Simulation summary

crystal & symmetry & theory & remark & ΔH_mix relative to KInCl3 (R3) and CsInCl3 (R3) [meV atom⁻¹] \\
\hline
rhombohedral CsKIn2Cl6 & No. 146 & MS0 & doubtful: the cell and its end members may not have kept one structure & 6.325 \\